Calculated properties

CuBiNF in P3m1 | BLYP | lowest optical phonon at the zone centre (negative if imaginary): -61.65 cm⁻¹
Ge$_6$SeTe$_5$ in Cm, +2% biaxial strain in the (001) plane | DFT-LDA (remark: doubtful: the gap is so narrow that the bands may be inverted) | hole mass (harmonic mean over directions): 0.177 m_e
Hf$_2$Ta$_3$C$_5$ in C2/m | DFT-LDA | density of states within about 0.2 eV of the Fermi level: 0.268 states/eV per atom
AgPd$_2$AuSn$_2$ in P3m1 | GGA-PBE | theoretical band gap: 0.00 eV